First-principles data

Q: What does HSE06 give for RbClF(001) [I4/mmm, tetragonal] (9.2 Å thick film)?
A: The mean NN distance is 2.445 Å, the vertical distance between the film's topmost and bottommost nuclei is 6.940 Å and the minimum atomic pair distance r_min is 2.033 Å.